Computed values

Task: estimate the LDA result for the (100) surface of Sc2Al3Ge2 (space group C2/m) (14.4 Å film).
Answer: vacuum work function 4.10 eV

Q: What does HSE12s give for a (10-10)-oriented surface of La2Sr (space group P-3m1, no. 164) (16.4 Å film)?
A: The vacuum work function is 2.65 eV.

Q: What does r2SCAN give for a (11-20)-oriented surface of Ag2Ba (space group P6/mmm, no. 191) (7.2 Å film)?
A: The vacuum work function is 2.93 eV.

Task: estimate the vdW-DF-cx result for a (0 1 0)-oriented surface of Ir5Ta (space group Cmmm, no. 65) (17.4 Å film).
Answer: vacuum work function 5.17 eV

Q: What does r2SCAN+SOC give for the (100) surface of Ta3WMo2 (space group Cmmm) (11.5 Å film)?
A: The vacuum work function is 4.80 eV.

Task: estimate the PBEsol result for the (100) surface of CaPdPtGe2 (space group P4/nmm) (4.3 Å film).
Answer: vacuum work function 3.82 eV

Q: What does TM give for a (0 0 1)-oriented surface of GaPtBa (space group P213, no. 198) (10.2 Å film)?
A: The vacuum work function is 2.92 eV.

Task: estimate the PBEsol result for a (1 0 0)-oriented surface of CrMo8W2 (space group C2/m, no. 12) (15.3 Å film).
Answer: vacuum work function 4.34 eV